Simulation summary

Sc4TiO8 [#12] ((010)-plane biaxial strain: +1.5%) was studied in rigid-ion Morse (force field) (remark: doubtful: it relaxed to a cell whose proportions differ from the given one's by over 8%), where its energy relative to the unstrained cell equals 4.502 meV/atom and its mean in-plane stress, positive in tension equals 3.621 GPa. Within rigid-ion Morse (force field), theta-Al2O3 [C2/m] (+0.8% uniaxial strain along [100]) is found to have an energy relative to the unstrained cell of 0.259 meV/atom and a uniaxial stress, positive in tension of 1.129 GPa. SnO (tin monoxide) [#31] (under +1.2% shear between [100] and [001]) was studied in r2SCAN+rVV10, where its energy relative to the unstrained cell equals 0.244 meV/atom and its shear stress equals 0.351 GPa. MgZnIn4O8 [#216] (-0.75% [111] uniaxial strain) was studied in r2SCAN+rVV10, where its energy relative to the unstrained cell equals 0.436 meV/atom and its uniaxial stress, positive in tension equals -1.467 GPa. Within PET-OMat-S (machine-learned potential), ScGa2Al2N5 [#160] (+1% biaxial strain in (0001), no Poisson relaxation) is found to have an energy relative to the unstrained cell of 2.940 meV/atom and a mean in-plane stress, positive in tension of 3.912 GPa. ordered Hf0.5Zr0.5O2 [#115] (under +4.5% shear between [001] and [110]) was studied in DFT (PBEsol), where its energy relative to the unstrained cell equals 2.126 meV/atom and its shear stress equals 1.410 GPa. MnTe (manganese telluride) [#36] ((100)-plane biaxial strain: -2.4%) was studied in SevenNet-0+D3(BJ) (machine-learned potential) (remark: doubtful), where its energy relative to the unstrained cell equals 4.231 meV/atom and its mean in-plane stress, positive in tension equals -0.774 GPa. In4AlSb3P2 [#8] ((001)-plane biaxial strain: -0.5%) was studied in DFT (PBEsol), where its energy relative to the unstrained cell equals 0.364 meV/atom and its mean in-plane stress, positive in tension equals -0.399 GPa. Zn4InGaO7 [P63/mmc] (+2% uniaxial strain along [1-100]) was studied in PET-OMat-S (machine-learned potential), where its energy relative to the unstrained cell equals 2.100 meV/atom and its uniaxial stress, positive in tension equals 2.755 GPa. Within DFT (PBEsol), WN2 (tungsten dinitride) [#227] ((001)-plane biaxial strain: +3.6%) is found to have an energy relative to the unstrained cell of 20.42 meV/atom and a mean in-plane stress, positive in tension of 3.620 GPa. AlBAs2 [#160] ((0001)-plane biaxial strain: +2%) was studied in vdW-DF-cx, where its energy relative to the unstrained cell equals 8.132 meV/atom and its mean in-plane stress, positive in tension equals 3.429 GPa. Within WC, BeGaAlSe4 [#82] ((001)-plane biaxial strain: -0.8%) is found to have an energy relative to the unstrained cell of 0.760 meV/atom and a mean in-plane stress, positive in tension of -0.627 GPa.